Simulation summary

| Compound | Case | Functional | Remark | Isotropic ⁹⁵Mo hyperfine coupling a [MHz] | Anisotropic ⁹⁵Mo hyperfine constant b (A∥ = a + 2b) [MHz] |
|---|---|---|---|---|---|
| c-indium oxide | pair made of interstitial O and a Mo substitutional on In, charge 0, spin 1/2, on the In site with 6 O at a mean 2.19 Å, about C1 symmetry, nucleus: Mo with 7 O at 1.80 to 2.38 Å, part of the defect and with the most spin | r2SCAN on HSE06 geometries | transition-metal guests' couplings missed their lab check; the orbital term is left out, and may be large | 86.0 | 31.5 |
| wurtzite gallium nitride | Mo interstitial, charge +1, spin 1/2, about C3v symmetry, nucleus: Mo with 6 N at 2.25 to 2.36 Å and 6 Ga at 2.30 to 2.69 Å, part of the defect and with the most spin | DD-PBE0 on HSE06 geometries | transition-metal guests' couplings missed their lab check; the orbital term is left out, and may be large | 75.4 | -22.9 |